When C3H12Ag2Br2N6S3 in P2/c is calculated with r²SCAN+rVV10 shifted to the HSE06 gap, the refractive index at long wavelengths is 1.91, the electronic permittivity is 3.64, the refractive index at 589 nm is 1.96, the birefringence at long wavelengths is 0.255, the birefringence at 589 nm is 0.279 and the Abbe number is 23.
We ran r2SCAN on YbMgSn in P-62m and found that its states at the Fermi level per eV per atom of its element (Yb 5d) is 0.070, its states at the Fermi level per eV per atom of its element (Yb 4f) is 0.32, its states at the Fermi level per eV per atom of its element (Sn 5s) is 0.001 and its states at the Fermi level per eV per atom of its element (Sn 5p) is 0.055.
When Ti2TaNi9 in P4/mmm is calculated with r2SCAN, the resistivity times mean free path along worst axis is 17.6 ×10⁻¹⁶ Ω m².
When Sc(NH3)2Br3 in P-1 is calculated with r²SCAN+rVV10, the energy of formation is -0.99 eV per atom.